| compound | space group | case | functional | result |
|---|---|---|---|---|
| tetragonal HfSi₅N₈ | I-4 | - | GFN1-xTB (tight binding) | electron effective mass m* 4.35 m0 |
| K3NaCrCl6 | R-3m | at 4 GPa | r²SCAN | near-Fermi-level density of states (DOS, window half-width ≈ 0.4 eV) 0.223 states/eV per atom; degree of spin polarisation around E_F 100 %; maximum spin magnetic moment on a single atom 3.758 μB |
| orthorhombic TiSi₂O₆ | C222 | same cell size and shape as SnSi₂O₆ | PBEsol | avg. NN distance r_NN 1.655 Å; avg. NN distance at the Ti site (4 neighbors) 1.816 Å |
| V6Ni7Si2 | Fd-3m | - | PBE | total magnetic moment per atom 0.09 μ_B/atom |
| Ga3Al2Sb5 | R3m | +3% uniaxial strain along [11-20] | MACE-MPA-0 (machine-learned potential) | elastic strain energy 5.518 meV per atom; uniaxial stress (+ tensile, − compressive) 1.949 GPa |
| rutile germanium(IV) oxide | P4₂/mnm | +1.5% uniaxial deformation along [001] | PET-OMAD-S (machine-learned potential) | elastic strain energy 2.657 meV per atom; uniaxial stress (+ tensile, − compressive) 5.983 GPa |
| CrB-type CuZr | - | +3% (100) biaxial strain | rev-vdW-DF2 | volume 17.9 Å^3/atom |
| monoclinic Y₂ScInN₄ | C2/m | +2.4% uniaxial deformation along [001], cell otherwise fixed | LDA | elastic strain energy 7.634 meV per atom; uniaxial stress (+ tensile, − compressive) 7.808 GPa |